Calculated properties

[DFT (r2SCAN)] Ca4Hg3Bi in I4/mmm, (114) surface: surface energy = 0.6 J/m2
[DFT (r2SCAN)] CdVO3Cl in Pnma, (100) surface: surface energy = 0.3 J/m2
[r2SCAN+rVV10] dimorphite (As4S3), (211) face: surface energy = 0.2 J/m2
[DFT (r2SCAN)] trigonal ordered Sn0.25Ge0.75O2 in P3_221, (20-21) face: surface energy = 1.0 J/m2
[DFT (r2SCAN)] rhombohedral Li8PbO6 in R-3, (0001) face: surface energy = 0.6 J/m2
[r2SCAN+rVV10] orthorhombic CdBeSe2 in Pna2_1, (100) face: surface energy = 0.5 J/m2
[DFT (r2SCAN)] Pd8Sn2Ge in P4/mmm, (112) surface: surface energy = 1.4 J/m2
[DFT (r2SCAN)] orthorhombic AuPb4 in Ccce, (010) face: surface energy = 0.3 J/m2
[DFT (r2SCAN)] La4GaTe3 in P2/c, (011) surface: surface energy = 0.7 J/m2
[DFT (r2SCAN)] Sc5Se4 in I4/m, (210) surface: surface energy = 0.6 J/m2
[DFT (r2SCAN)] tetragonal SmPdSb2 in P4/nmm, (101) face: surface energy = 0.8 J/m2
[r2SCAN+rVV10] rhombohedral AgAsS2 in R-3, (01-12) face: surface energy = 0.4 J/m2